According to r2SCAN meta-GGA, Bi6HfO8(PO4)2 (C2) has a conduction-band density-of-states effective mass of 0.73 mₑ, a N_C (300 K) of 1.6e+19 cm^-3, a CB1–CB2 separation of 0.46 eV, a m_h* of 3.9 mₑ, a hole density-of-states effective mass of 5.6 mₑ and a valence-band effective DOS at 300 K of 3.4e+20 cm^-3.
At the HSE06 hybrid DFT level, NH4FePO4·H2O (Pc) shows a calculated minimum direct band gap of 4.06 eV.
According to r2SCAN meta-GGA, Ag6La5Ba (#65) has a density of states at the Fermi level of 0.78 per eV per atom.
At the r2SCAN meta-GGA level, Nb3ZrB4 (#25) shows a product of resistivity and electron mean free path along the least favourable axis of 29.9 ×10⁻¹⁶ Ω m².
According to r2SCAN meta-GGA, matlockite-type strontium bromide fluoride has a m_e* (∥ ab) of 0.43 mₑ and a m_e*[001] of 0.94 mₑ.
At the r2SCAN meta-GGA level, TaCr3Cu2S8 (#6) shows a Fermi-level DOS projected onto Cu 3d orbitals (per eV per Cu atom) of 0.23, a Fermi-level DOS projected onto Cr 3d orbitals (per eV per Cr atom) of 0.10, a Fermi-level DOS projected onto Ta 5d orbitals (per eV per Ta atom) of 0.33 and a Fermi-level DOS projected onto S 3p orbitals (per eV per S atom) of 0.16.
According to HSE06 hybrid DFT, TiCe2LiO6 (#14) has a largest unsigned sphere-projected magnetic moment among cerium sites of 0.61 μB.
According to r2SCAN meta-GGA, Fe4TiY (#216) has a number of electrons in occupied 4d states per Y atom of 2.5, an occupied Y 4d band center relative to the Fermi level of -2.29 eV, a number of electrons in occupied 3d states per Ti atom of 2.8, an occupied Ti 3d band center relative to the Fermi level of -1.65 eV, a number of electrons in occupied 3d states per Fe atom of 6.7 and an occupied Fe 3d band center relative to the Fermi level of -2.47 eV.